At the PBEsol level, L12 AuPd3 shows a Hill shear modulus of 54.88 GPa, a Hill-averaged Young's modulus of 150.7 GPa, a νH of 0.373, a longitudinal sound velocity vl (polycrystalline) of 4.371 km/s, an isotropic aggregate VS of 1.968 km/s and a Debye temperature ΘD from the average sound velocity of 267.2 K.